Computed values

Task: estimate the PBE result for LiBiS2 (P4/mmm) (+2.25% biaxial strain in the (001) plane, other dimensions held).
Answer: mean nearest-neighbour (NN) spacing 2.724 Å, distance from sulfur to the closest atom in its first coordination shell 2.724 Å and d_max from S to its first coordination shell 2.896 Å